Simulation summary

Compound	Symmetry	Functional	Result
monoclinic Al8AuRh2	C2/m	r²SCAN	colour CIELAB (L*) 78; colour CIELAB (a*) 0.00; colour CIELAB (b*) -2; colour CIELAB (C*) 2
RbCeAgSe3	Cmcm	r2SCAN+rVV10	energy of formation -1.4 eV per atom
trigonal SnNa2TeO6	P-31c	r²SCAN	elastic constant (C11) 181 GPa; elastic constant (C12) 115 GPa; elastic constant (C13) 18.4 GPa; elastic constant (C33) 81.1 GPa; elastic constant (C44) 7.3 GPa; elastic constant (C15) 2.1 GPa
orthorhombic HgTl2Cl4	Pbam	r2SCAN+rVV10	mean Bader basin volume (Tl) 31.2 Å³; mean Bader basin volume (Hg) 20.2 Å³; mean Bader basin volume (Cl) 28.7 Å³